## HfTaVO6 (P42nm)
r2SCAN+U results
electron mass m* in the basal (ab) plane: 8.5 mₑ
c-axis electron effective mass: 3.1 mₑ

## SnMgCu2Te4 (No. 82)
r2SCAN+rVV10 results
electron mass m* in the basal (ab) plane: 0.22 mₑ
c-axis electron effective mass: 0.26 mₑ

## MgLa4Si3O13 (No. 173)
r²SCAN results
electron mass m* in the basal (ab) plane: 1.1 mₑ
c-axis electron effective mass: 0.96 mₑ

## skutterudite Co2Ge3Te3
r²SCAN results
electron mass m* in the basal (ab) plane: 1.5 mₑ
c-axis electron effective mass: 1.6 mₑ

## PuLaRbCl6 (No. 163)
r2SCAN+rVV10 results
electron mass m* in the basal (ab) plane: 39 mₑ

## PuLa2Rb2O6 (No. 12)
r²SCAN results
effective mass of electrons along the crystallographic a axis: 2.7 mₑ
electron effective mass me* along the b direction: 4.6 mₑ

## KLi2CrH6 (Pnnm)
r²SCAN results
c-axis electron effective mass: 2.2 mₑ
effective mass of electrons along the crystallographic a axis: 2.5 mₑ
electron effective mass me* along the b direction: 9.6 mₑ

## Li6NiFeC2O14P2 (No. 6)
r2SCAN+U results
effective mass of electrons along the crystallographic a axis: 32 mₑ